We ran r²SCAN+rVV10 on C12H24CoN18O10 in P-1 and found that its energy above the ground-state hull is 145 meV/atom, its E_coh per atom is 4.56 eV per atom and its theoretical density is 1.71 g cm⁻³.
We ran r2SCAN on Zr6CO in R32 and found that its calculated energy gap is 0.00 eV.
When GaAg3La3 in C2/m is calculated with r2SCAN, the E_f is -0.35 eV per atom.
When Ba3GeSe4 in Pm is calculated with r²SCAN+rVV10, the cell volume per atom is 33.1 Å^3/atom.
We ran r2SCAN on Fe5Ta4Ti in P4/mmm and found that its Ti spin moment magnitude (with SOC) is 0.68 μB, its Ta spin moment magnitude (with SOC) is 0.32 μB, its Fe spin moment magnitude (with SOC) is 1.54 μB and its net spin magnetisation including spin-orbit coupling is 4.09 μB per formula unit.
We ran r2SCAN on Zn3MnSe4 in P-43m and found that its cell volume per atom is 23.6 Å^3/atom.
When In3LaSr2 in Cmmm is calculated with r2SCAN, the average Bader charge of Sr is 1.28 e, the average Bader charge of La is 1.22 e and the average Bader charge of In is -1.26 e.
We ran r2SCAN on Al3CuY in Pnma and found that its minimum Cu–Al interatomic distance is 2.40 Å and its minimum Y–Cu interatomic distance is 3.06 Å.
When InRh3La2As4 in P-4m2 is calculated with r2SCAN, the E_f is -0.93 eV per atom.
We ran r²SCAN+rVV10 on RbAsSe3 in P2_1 and found that its electron DOS mass mde is 0.84 m0, its conduction band effective density of states Nc at 300 K is 1.9e+19 per cm³, its energy separation to the next conduction band is 0.30 eV, its effective mass (holes) is 1.5 m0, its density-of-states mass md* for holes is 2.5 m0 and its effective density of states in the valence band at 300 K is 1e+20 per cm³.
We ran r2SCAN on In8FeSc2 in P4/mmm and found that its elastic shear modulus is 29.8 GPa, its Young's modulus is 77.7 GPa, its Poisson's coefficient ν is 0.30, its theoretical density is 7.29 g cm⁻³, its bulk modulus −V(∂P/∂V) is 66.1 GPa and its universal elastic anisotropy index is 0.15.
When WCoNi6 in Fmmm is calculated with r2SCAN, the net spin moment is 0.00 Bohr magnetons per atom.